DFT results

Calculations on substitutional bismuth (Bi$_{\mathrm{Si}}$) in Si (charge 0, spin 1/2, about Td symmetry, nucleus: Si with 4 Si at 2.36 Å, 4.48 Å from the atom with the most spin, mean of 6 alike) with PBEsol on HSE06 geometries (remark: the cell is far too small for this state; the isotropic part lacks core polarization) yield a ²⁹Si isotropic hyperfine coupling constant of -26.1 MHz and an anisotropic HF interaction constant b for ²⁹Si (defined by A∥ = a + 2b) of 0.07 MHz.
Calculations on Mo on Si's site in 3C-SiC (F-43m) (3C polytype, charge +1, spin 1/2, about D2d symmetry, nucleus: Si with 4 C at 1.87 to 1.90 Å, 3.13 Å from the atom with the most spin, mean of 8 alike) with hybrid DFT (HSE06) (remark: the isotropic part lacks core polarization) yield a ²⁹Si isotropic hyperfine coupling constant of -37.1 MHz and an anisotropic HF interaction constant b for ²⁹Si (defined by A∥ = a + 2b) of -2.75 MHz.